DFT results

Compound & Space group & Case & Theory & Remark & Result \\
\hline
Cd2As2O7 & P-1 & - & DFT (PBEsol) & - & extinction coefficient k at 193 nm 0.674 \\
orthorhombic Cd1 S1 Te2 Zn2 & C222 & +2% biaxial strain in (001), no Poisson relaxation & HSE06 hybrid DFT & - & calculated minimum direct band gap 0.749 eV; strain energy per atom 7.170 meV per atom; average in-plane stress (tensile positive) 2.209 GPa \\
MgYNi4 & F-43m & - & DFT-LDA & - & volume 13.2 Å^3/atom \\
tetragonal Au1 Pd1 Ti1 & I4mm & - & RPA@PBEsol & doubtful: it includes the strain energy of another functional's geometry & heat of formation -0.64 eV/atom \\
orthorhombic Al3 Zn3 Zr2 & Pmmm & -1.5% (100) biaxial strain & DFT-LDA & - & DOS within ~0.2 eV of EF 0.296 states/eV per atom \\
trigonal S1 Se9 Sn3 Ta2 & P3m1 & - & rev-vdW-DF2 & - & DOS within ~0.4 eV of EF 0.300 states/eV per atom \\
tetragonal Cr1 Ni9 Sc2 & P4/mmm & - & vdW-DF2 & - & DOS within ~0.4 eV of EF 0.935 states/eV per atom; electron spin polarization in an energy window around EF 27.10 %; largest atomic spin magnetic moment 1.316 Bohr magnetons \\
orthorhombic Ag2 Fe1 & Pnma & - & r2SCAN meta-GGA & - & magnetic moment 0.98 μB per atom \\
orthorhombic Co1 Fe1 Pd1 V1 & Pmmm & - & DFT (PBEsol) & doubtful & volume 12.0 Å^3/atom \\
orthorhombic Au2 I4 Rb1 Tl1 & I222 & - & HSE06 hybrid DFT & - & calculated band gap Eg 3.77 eV \\
Y4GeBiSe2 & Imma & Imma order with 46% unlike pairs & PET-OMAD-S (machine-learned potential) & - & heat of formation -1.43 eV/atom \\
Cu5Ir & Amm2 & - & HSE06 hybrid DFT & - & calculated band gap Eg 0.00 eV \\
monoclinic V1 W2 & P21/m & - & PET-OMat-S (machine-learned potential) & without LO-TO splitting & highest optical phonon frequency at Γ 274 cm^-1 \\
monoclinic As4 B2 Ga3 Sb1 & Cm & - & PBEsol+D3(BJ) & - & calculated band gap Eg 0.60 eV \\
HgZnS2 & P63mc & - & PET-OMat-S (machine-learned potential) & without LO-TO splitting & highest optical phonon frequency at Γ 312 cm^-1 \\
rhombohedral Co1 Ge1 Ni3 Si3 & R3 & - & DFT-LDA & - & DOS within ~0.2 eV of EF 0.372 states/eV per atom \\